Calculated properties

hexagonal LaTaGe3 [P63/mmc] / r2SCAN meta-GGA / imaginary part of the interband dielectric function at 3 eV 24 / imaginary part of the interband dielectric function at 5 eV 12
tetragonal ZnAl8 [I4/mmm] / r2SCAN meta-GGA / imaginary part of the interband dielectric function at 0.5 eV 83 / imaginary part of the interband dielectric function at 0.75 eV 60 / imaginary part of the interband dielectric function at 1 eV 54 / imaginary part of the interband dielectric function at 1.25 eV 22 / imaginary part of the interband dielectric function at 1.5 eV 17 / imaginary part of the interband dielectric function at 2 eV 43
hexagonal BaMgAg [P-62m] / r2SCAN meta-GGA / imaginary part of the interband dielectric function at 0.5 eV 88 / imaginary part of the interband dielectric function at 0.75 eV 48 / imaginary part of the interband dielectric function at 1 eV 28 / imaginary part of the interband dielectric function at 1.25 eV 14 / imaginary part of the interband dielectric function at 1.5 eV 17 / imaginary part of the interband dielectric function at 2 eV 11
hexagonal Mg14SnSi [P-6m2] / r2SCAN meta-GGA / imaginary part of the interband dielectric function at 3 eV 5.3 / imaginary part of the interband dielectric function at 5 eV 0.94
rhombohedral Y8P3NSe4 [R-3m] / r2SCAN meta-GGA / imaginary part of the interband dielectric function at 0.5 eV 30 / imaginary part of the interband dielectric function at 0.75 eV 11 / imaginary part of the interband dielectric function at 1 eV 7.2 / imaginary part of the interband dielectric function at 1.25 eV 5.5 / imaginary part of the interband dielectric function at 1.5 eV 3.3 / imaginary part of the interband dielectric function at 2 eV 2.8
hexagonal Mg6AuGa2 [P-62m] / r2SCAN meta-GGA / imaginary part of the interband dielectric function at 3 eV 10 / imaginary part of the interband dielectric function at 5 eV 2.1
Ca4Pd3Pt [P4/mmm] / r2SCAN meta-GGA / imaginary part of the interband dielectric function at 0.5 eV 40 / imaginary part of the interband dielectric function at 0.75 eV 52 / imaginary part of the interband dielectric function at 1 eV 66 / imaginary part of the interband dielectric function at 1.25 eV 36 / imaginary part of the interband dielectric function at 1.5 eV 20 / imaginary part of the interband dielectric function at 2 eV 9.1
Ca2Rh3CuSb4 [P-4m2] / r2SCAN meta-GGA / imaginary part of the interband dielectric function at 0.5 eV 59 / imaginary part of the interband dielectric function at 0.75 eV 37 / imaginary part of the interband dielectric function at 1 eV 24 / imaginary part of the interband dielectric function at 1.25 eV 19 / imaginary part of the interband dielectric function at 1.5 eV 14 / imaginary part of the interband dielectric function at 2 eV 8.0
tetragonal Ti2PtCu [I4/mmm] / r2SCAN meta-GGA / imaginary part of the interband dielectric function at 3 eV 13 / imaginary part of the interband dielectric function at 5 eV 10
tetragonal HfGa2Al3 [P-4m2] / r2SCAN meta-GGA / imaginary part of the interband dielectric function at 3 eV 20 / imaginary part of the interband dielectric function at 5 eV 12
tetragonal HfNiPd [I4mm] / r2SCAN meta-GGA / imaginary part of the interband dielectric function at 3 eV 12 / imaginary part of the interband dielectric function at 5 eV 12
orthorhombic V4Si2C [Pbam] / r2SCAN meta-GGA / imaginary part of the interband dielectric function at 0.5 eV 49 / imaginary part of the interband dielectric function at 0.75 eV 39 / imaginary part of the interband dielectric function at 1 eV 33 / imaginary part of the interband dielectric function at 1.25 eV 30 / imaginary part of the interband dielectric function at 1.5 eV 27 / imaginary part of the interband dielectric function at 2 eV 26